First-principles data

- CF4/Si(111):Cl, with each top-layer Si bonded to a single Cl, adsorbed as the whole molecule, 0.87 per square nanometre: rev-vdW-DF2//r²SCAN+rVV10 (remark: not checked against measurements) adsorption energy (negative if bound) -0.12 eV
- SiH2I2 adsorbed on the CO-precovered Si-terminated Mo3Si(110) surface (3.0 CO/nm²), surface cell area 1.35 nm²: RPBE//rev-vdW-DF2 (remark: the same calculation in rev-vdW-DF2 missed its lab check on clean surfaces; it may split as it lands) adsorption energy (negative if bound) -0.79 eV
- MoH2(EtCp)2 adsorbed on Mo(110) precovered with 9.1 O per nm², surface cell area 1.75 nm²: r²SCAN+rVV10//rev-vdW-DF2 (remark: the same calculation in rev-vdW-DF2 missed its lab check on clean surfaces; an adsorbate's ring lies on the surface, and has nearly left its metal) adsorption energy (negative if bound) -3.95 eV
- Ti(CH3)Cl3 adsorbed on Al-terminated Al3Ti(110) precovered with 17.1 H per nm², 1.4 nm² cell: optB88-vdW//rev-vdW-DF2 (remark: the same calculation in rev-vdW-DF2 missed its lab check on clean surfaces; the search may have missed a lower arrangement of the layer) adsorption energy (negative if bound) -1.16 eV
- SiH(CH3)3 adsorbed on Ir(111) precovered with 7.8 Cl per nm², 1.03 nm² cell: optB88-vdW//rev-vdW-DF2 (remark: the same calculation in rev-vdW-DF2 missed its lab check on clean surfaces; the search may have missed a lower arrangement of the layer) adsorption energy (negative if bound) -0.43 eV
- Ni(CH2CHCH2)2 at Ni-terminated Ni2Si(100) (δ phase, b < a < c axis convention) precovered by 5.7 Cl per nm², surface cell area 1.05 nm²: r²SCAN+rVV10//rev-vdW-DF2 (remark: the same calculation in rev-vdW-DF2 missed its lab check on clean surfaces) adsorption energy (negative if bound) -2.02 eV
- hexafluorobutadiene adsorbed on W(110), with half a layer of O in threefold hollows (2×1), adsorbed as the whole molecule, 0.88 per square nanometre: r²SCAN+rVV10 in VASP (remark: not checked against measurements) adsorption energy (negative if bound) -0.91 eV
- MgCp2 adsorbed on bare monoclinic HfO2(-111), coverage 0.76 per nm², intact: ωB97M-V//r²SCAN+rVV10 (remark: not checked against measurements; partly dissociated, with a bond stretched by over 18%) adsorption energy (negative if bound) -2.67 eV
- AlH(CH3)2 on Al-terminated Al3Ta(110) with 5.7 I atoms per nm² preadsorbed, surface cell area 1.4 nm²: r²SCAN+rVV10//rev-vdW-DF2 (remark: the same calculation in rev-vdW-DF2 missed its lab check on clean surfaces; an adsorbed state may be short-lived) adsorption energy (negative if bound) -1.56 eV
- SiH3Cl/monoclinic ZrO2(-111) adsorption system, bare surface, adsorbed as the whole molecule, 0.75 per square nanometre: HSE06-D3//r²SCAN+rVV10 (remark: not checked against measurements; at best metastable, as a reacted form is lower in r2SCAN+rVV10) adsorption energy (negative if bound) -1.22 eV
- Rh(EtCp)(cod) adsorbed on Rh(211) precovered with 7.3 CO per nm², 1.78 nm² cell, cod: 1,5-cyclooctadiene: r²SCAN+rVV10//rev-vdW-DF2 (remark: the same calculation in rev-vdW-DF2 missed its lab check on clean surfaces; the slab's lower magnetic state isn't used) adsorption energy (negative if bound) -2.74 eV
- Si3H8 adsorbed on Ni/Si-terminated NiSi(111) precovered with 2.6 PF3 per nm², 1.16 nm² cell: rev-vdW-DF2 (remark: this method missed its lab check on clean surfaces; an adsorbed state may be short-lived) adsorption energy (negative if bound) -0.49 eV, change in adsorption energy from the clean surface (positive if weaker) 0.11 eV
- AlI3 adsorbed on Al/Rh-terminated RhAl(110) precovered with 5.9 Cl per nm², 1.01 nm² cell: optB88-vdW//rev-vdW-DF2 (remark: the same calculation in rev-vdW-DF2 missed its lab check on clean surfaces; an adsorbate has partly split; a ligand has nearly left the adsorbed molecule) adsorption energy (negative if bound) -1.95 eV
- Ru(EtCp)2 + clean Ti(0001) adsorption system, adsorbed as the whole molecule, 0.84 per square nanometre: vdW-DF2 (remark: the same calculation in r2SCAN+rVV10 missed its lab check; partly dissociated, with a bond stretched by over 18%; at best metastable, as a reacted form is lower in r2SCAN+rVV10) adsorption energy (negative if bound) -3.16 eV
- WF6 adsorbed on the silicon-terminated (112) face of tetragonal WSi2 already carrying 14.5 silicon adatoms per square nanometer, surface cell area 1.24 nm²: RPBE//rev-vdW-DF2 (remark: the same calculation in rev-vdW-DF2 missed its lab check on clean surfaces; an adsorbed state may be short-lived; the search may have missed a lower arrangement of the layer) adsorption energy (negative if bound) 0.07 eV
- NF3 adsorbate on the (110) face of chlorinated rutile TiO2, 2.6 terminal Cl/nm² and 2.6 bridging Cl/nm², adsorbed as the whole molecule, 0.87 per square nanometre: ωB97M-V//r²SCAN+rVV10 (remark: not checked against measurements; depends on the slab's thickness) adsorption energy (negative if bound) -0.46 eV
- CH4 adsorbed on single-layer MoSe2 without a substrate, adsorbed as the whole molecule, 0.66 per square nanometre: RPBE-D3//r²SCAN+rVV10 (remark: not checked against measurements) adsorption energy (negative if bound) -0.15 eV
- W(CO)6/GaN(10-10), clean surface, adsorbed as the whole molecule, 1.01 per square nanometre: ωB97M-V//r²SCAN+rVV10 (remark: not checked against measurements; at best metastable, as a reacted form is lower in r2SCAN+rVV10) adsorption energy (negative if bound) -2.27 eV
- Mo(CO)6 adsorbed at the hydroxylated (111) facet of bixbyite-structured In2O3 bearing 3.4 bridging OH groups per nm², adsorbed as the whole molecule, 0.56 per square nanometre: ωB97M-V//r²SCAN+rVV10 (remark: not checked against measurements) adsorption energy (negative if bound) -0.78 eV
- c-[C(CH2CH3)CH2CH2CH2CH] adsorbed on NiAl(100) with Al termination: r²SCAN+rVV10//rev-vdW-DF2 (remark: the same calculation in rev-vdW-DF2 missed its lab check) adsorption energy (negative if bound) -1.79 eV, formation energy (against CH4(g) and H2(g)) 4.87 eV
- adsorbed Ru(CO)4 on Al/Ru-terminated RuAl(110): rev-vdW-DF2 (remark: this method missed its lab check; a bond is so stretched that an adsorbate may be little more than its pieces; a ligand is bound by another atom than usual) adsorption energy (negative if bound) -5.31 eV, formation energy (against Ru(s), CH4(g), H2O(g) and H2(g)) 3.72 eV
- N2H4 on Ru(10-15) precovered with 1.8 ethylbenzene molecules per nm², 1.69 nm² cell, PhEt: ethylbenzene: optB88-vdW//rev-vdW-DF2 (remark: the same calculation in rev-vdW-DF2 missed its lab check on clean surfaces) adsorption energy (negative if bound) -1.43 eV
- HNMe2 adsorbed on GaAs(100)-(2×2), ending in As-S pairs, adsorbed as the whole molecule, 0.78 per square nanometre: ωB97M-V//r²SCAN+rVV10 (remark: not checked against measurements) adsorption energy (negative if bound) -1.12 eV
- Si2H6 adsorbed at the bare (0001) face of β-Si3N4, adsorbed as the whole molecule, 0.67 per square nanometre: HSE06-D3//r²SCAN+rVV10 (remark: not checked against measurements; the surface is metastable, as it has a lower form; at best metastable, as a reacted form is lower in r2SCAN+rVV10) adsorption energy (negative if bound) -1.37 eV
- CoCp(CO)2 adsorbed on Si-terminated CoSi2(111) precovered with 8.1 Cl per nm², surface cell area 1.49 nm²: rev-vdW-DF2 (remark: this method missed its lab check on clean surfaces; the surface itself rearranges) adsorption energy (negative if bound) -0.47 eV
- Al(dmap)Cl2 adsorbed on Al-terminated Ni2Al3(10-11), dmap: 1-dimethylamino-2-propoxide: optB88-vdW//rev-vdW-DF2 (remark: the same calculation in rev-vdW-DF2 missed its lab check) adsorption energy (negative if bound) -2.20 eV, formation energy (against Al(s), CH4(g), H2O(g), NH3(g), HCl(g) and H2(g)) -2.07 eV
- RuO4 adsorbed on hydroxylated wurtzite ZnO(0001), with 5.6 bridging OH per nm², coverage 0.92 per nm², intact: RPBE-D3//r²SCAN+rVV10 (remark: not checked against measurements; the gap nearly closes, so it's sensitive to the cell and method; the slab has an unscreened polarization field; a bond of the surface opens) adsorption energy (negative if bound) -1.09 eV
- Ta(NtBu)(NEt2)3 adsorbed on hydroxylated rutile SnO2(110), with 4.7 terminal OH and 4.7 bridging OH per nm², adsorbed as the whole molecule, 0.58 per square nanometre: RPBE-D3//r²SCAN+rVV10 (remark: not checked against measurements; the gap nearly closes, so it's sensitive to the cell and method; depends on the slab's thickness; at best metastable, as a reacted form is lower in r2SCAN+rVV10) adsorption energy (negative if bound) -1.09 eV
- SiHCl3 adsorbed on Ru/Si-terminated CsCl-type RuSi(110) precovered with 2.1 tmm per nm², 0.97 nm² cell, tmm: trimethylenemethane: rev-vdW-DF2 (remark: this method missed its lab check on clean surfaces; it may split as it lands) adsorption energy (negative if bound) -0.48 eV
- AlH3(N(CH3)3) adsorbed on Al-terminated γ-TiAl(110) precovered with 17.5 Al per nm², surface cell area 1.37 nm²: r²SCAN+rVV10//rev-vdW-DF2 (remark: the same calculation in rev-vdW-DF2 missed its lab check on clean surfaces; the slab's lower magnetic state isn't used) adsorption energy (negative if bound) -1.57 eV, change in adsorption energy from the clean surface (positive if weaker) 0.59 eV
- graphite(0001) with adsorbed WF6, adsorbed as the whole molecule, 0.77 per square nanometre: r²SCAN+rVV10 (remark: not checked against measurements) adsorption energy (negative if bound) -0.39 eV
- O2 adsorbed on α-cristobalite SiO2(101) with 4.9 OCH3 per nm², adsorbed as the whole molecule, 0.61 per square nanometre: ωB97M-V//r²SCAN+rVV10 (remark: not checked against measurements; at best metastable, as a reacted form is lower in r2SCAN+rVV10) adsorption energy (negative if bound) -0.12 eV